r²SCAN+rVV10 gives a surface Ga atom (bonded to 3 O, and to Cl of the adsorbate; 0.1 Å below the adsorbate-free surface's top heavy atom; one of 2 alike) beside reacted MoO2Cl2 (split into ClMoO2 (on Ga and O) and Cl (on Ga)) on bare β-Ga2O3(010) (coverage 0.73 per nm²) (remark: the surface is metastable, as it has a lower form; other products may be lower) a shortest Ga–O bond length of 1.81 Å, a longest Ga-O bond distance of 1.86 Å and a length of the Ga-Cl bond to the adsorbed species of 2.41 Å.
r²SCAN+rVV10 predicts that a surface Ga atom (bonded to 3 O, and to N of the adsorbate; 2.6 Å below the adsorbate-free surface's top heavy atom) beside the adsorbed product of the step Hf(NMe2)3* → Hf(NMe2)2* + NMe2* (earlier: Hf(NMe2)4 dissociates at its bond to NMe2) on bare amorphous InGaZnO4 (coverage 0.86 per nm²) (remark: one small patch, and a learned potential made the glass; the product may have lower forms) has a shortest Ga–O bond length of 1.81 Å, a longest Ga-O bond distance of 1.89 Å and a length of the Ga-N bond to the adsorbed species of 1.92 Å.